Simulation summary

Q: What does r2SCAN+rVV10 give for Sb_4/NiAl(110) (clean surface) (lowest-energy 3D or upright configuration)?
A: The shortest Sb-Sb bond length in the cluster is 2.86 angstrom, the nearest-neighbor distance to a surface Ni atom is 2.49 angstrom, the net atomic charge summed over the cluster, Bader method is -0.42 e, the net Hirshfeld spin moment of the cluster is 0.0 Bohr magnetons and the E<sub>adh</sub> (vs. isolated cluster at its as-adsorbed geometry, positive if bound) is 5.61 eV.

Q: What does GGA-PBEsol give for 5-atom Sb nucleus on a Rh(111) substrate (lowest-energy 3D or upright configuration)?
A: The shortest Sb-Sb bond length in the cluster is 2.99 angstrom, the nearest-neighbor distance to a surface Rh atom is 2.54 angstrom, the net atomic charge summed over the cluster, Bader method is 1.50 e, the net Hirshfeld spin moment of the cluster is 0.0 Bohr magnetons and the E<sub>adh</sub> (vs. isolated cluster at its as-adsorbed geometry, positive if bound) is 11.84 eV.

Task: estimate the r2SCAN+rVV10 result for 4-atom Sb nucleus on a Pt(111) substrate (minimum-energy surface-parallel geometry) (remark: the program warned about an electronic state).
Answer: shortest Sb-Sb bond length in the cluster 3.42 angstrom, nearest-neighbor distance to a surface Pt atom 2.53 angstrom, net atomic charge summed over the cluster, Bader method 2.74 e, net Hirshfeld spin moment of the cluster 0.0 Bohr magnetons and E<sub>adh</sub> (vs. isolated cluster at its as-adsorbed geometry, positive if bound) 15.93 eV